Simulation summary

| formula | case | theory | integrated spin magnetization in the atom's Voronoi volume [electrons] |
|---|---|---|---|
| 3C-carborundum | Si-site Au (AuSi), 3C polytype, charge -2, spin 1/2, about Cs symmetry, nucleus: Si with 4 C at 1.81 to 1.90 Å, 4.99 Å from the atom with the most spin | r2SCAN on HSE06 geometries | 0.009 |